First-principles data

Task: estimate the r2SCAN meta-GGA result for CdZn3S2Se2 [Amm2, orthorhombic].
Answer: V/N 22.5 Å³/atom

Task: estimate the GGA-PBEsol result for In2Ga2PSb3 [P3m1].
Answer: incompressibility 51 GPa